At the PBE level, D022 TiAl3 (space group I4/mmm) (-2.4% uniaxial strain along [110]) (remark: without LO-TO splitting) shows a highest Γ-point phonon frequency of 377 cm⁻¹.